## gaseous C2Cl4, name: tetrachloroethylene
ωB97X-D3(BJ) results
net charge on each Cl atom from Hirshfeld population analysis: 0.02 e
net charge on each C atom from Hirshfeld population analysis: -0.05 e